Simulation summary

F⁻-induced Si–H bond scission in the SiGe model cluster Si(GeH<sub>3</sub>)F<sub>2</sub>–H in water, associative pathway, 3 additional explicit waters, etchant concentration 1 mol/L by B3LYP-D4/C-PCM (remark: this method missed its lab check) -> Gibbs energy change at 25 °C on going from the structure at the foot of the ωB97M-V barrier to the one at its top 86.2 kJ/mol